DFT results

- FE BaTiO₃ (tetragonal, P4mm, (001) orientation) contacted on both sides by VN(001) electrodes shorted together, 16 cation planes thick, ending in TiO2 below and BaO above, rock-salt VN strained to fit the film, abrupt single-domain model, polarized away from the top interface, at the interface that the polarization points toward: r²SCAN+rVV10 (remark: not checked against measurements) interfacial Ti–V contact density (Ti in the film, V in the electrode) 25.4 per nm², shortest contact distance between film Ti and electrode V atoms 2.74 Å, interatomic distance averaged over Ti(film)···V(electrode) contacts 2.79 Å, interfacial Ba–V contact density (Ba in the film, V in the electrode) 12.7 per nm², shortest contact distance between film Ba and electrode V atoms 4.37 Å, interatomic distance averaged over Ba(film)···V(electrode) contacts 4.37 Å